DFT results

With r2SCAN+rVV10, we obtain for trigonal BrLi4SbSr2Te2 (#156) a bulk elastic modulus of 24 GPa.

Calculations on hexagonal ordered WTe0.5S1.5 (#194) with r2SCAN+rVV10 yield a bulk elastic modulus of 51 GPa.